| Formula | Space group | System | Theory | Mean EB(Se 3d5/2) with the core hole included [eV] | Range of Se 3d5/2 core-level binding energies across sites [eV] |
|---|---|---|---|---|---|
| CaSeO₂ | P3, #143 | element: Se | r2SCAN, with a core hole | 56.07 | 5.62 |